| formula | symmetry | system | functional | electron-phonon resistivity at 300 K [μΩ-cm] | experiment |
|---|---|---|---|---|---|
| tetragonal Ti3HfCN3 | P4mm | - | DFT (r2SCAN) | 35.8 | - |
| YCoAl2 | Cmcm | on the lattice of YPdAl2 | DFT (r2SCAN) | 40.2 | - |
| orthorhombic Zr3VN4 | Pmm2 | keeping the Zr3TiN4 lattice | DFT (r2SCAN) | 73.9 | - |
| hexagonal Zr3Si5 | P-62m | - | DFT-PBEsol | 49.9 | - |
| tetragonal NbCu2 | I4/mmm | - | DFT (r2SCAN) | 18.3 | - |
| orthorhombic Y2AlSi3 | Imm2 | - | DFT-PBEsol | 32.0 | - |
| W3Cu | Immm | - | DFT-PBEsol | 27.1 | - |
| tetragonal RuCo2Al3 | P4/mmm | - | DFT (r2SCAN) | 6.4 | - |
| monoclinic Sc4GaPS2 | P2/m | - | DFT (r2SCAN) | 27.1 | - |
| hexagonal Ni6Ge2Si | P-62m | - | DFT-PBEsol | 16.6 | - |
| orthorhombic PtNiSi2 | Pmn2_1 | - | DFT (r2SCAN) | 15.9 | - |
| tetragonal W2RuPt | I4/mmm | - | DFT (r2SCAN) | 10.1 | - |
| rhombohedral Pd | R-3m | - | DFT (r2SCAN) | 18.0 | Pd (Fm-3m): resistivity 11 μΩ cm (bulk value) |
| cubic CaLaAu2 | Fm-3m | - | DFT (r2SCAN) | 22.2 | - |
| SrLaAgAl | F-43m | on the lattice of SrLaAgSn | DFT-PBEsol | 52.2 | - |
| cubic Ti6PdIn | Pm-3 | - | DFT (r2SCAN) | 69.3 | - |
| tetragonal SrCa3Zn2 | P4mm | - | DFT-PBEsol | 21.8 | - |
| ZrNiCuAl | F-43m | - | DFT (r2SCAN) | 40.0 | - |
| trigonal Ir7Rh2 | P-31m | - | DFT (r2SCAN) | 7.1 | - |
| orthorhombic Ag3Al | Pmm2 | - | DFT (r2SCAN) | 6.5 | Ag3Al (P4332): resistivity 36.4 μΩ cm (298 K) |
| cubic RbSrMg4 | F-43m | keeping the BaSrMg4 lattice | DFT (r2SCAN) | 28.6 | - |
| NbZrCN | R3m | - | DFT-PBEsol | 21.5 | - |
| Ti4C2AsSe | P-6m2 | - | DFT-PBEsol | 33.3 | - |
| MgSi | Pnma | - | DFT (r2SCAN) | 43.2 | - |
| Ir2AlGa | Fm-3m | on the lattice of Ir2ZnGa | DFT-PBEsol | 8.2 | - |
| TiNbSi4 | F222 | - | DFT-PBEsol | 11.4 | - |
| MgCa2Pt2 | Immm | - | DFT-PBEsol | 9.2 | - |
| orthorhombic LaAuAl | Imm2 | keeping the LaZnAl lattice | DFT (r2SCAN) | 45.9 | - |
| monoclinic Nb4CN3 | P2/m | - | DFT (r2SCAN) | 23.0 | - |
| tetragonal TiZr2Ru | I4/mmm | - | DFT (r2SCAN) | 38.0 | - |
| Sr2CdCu | R3m | - | DFT (r2SCAN) | 17.3 | - |
| orthorhombic ZrRhPtPd | Pmmm | - | DFT (r2SCAN) | 20.2 | - |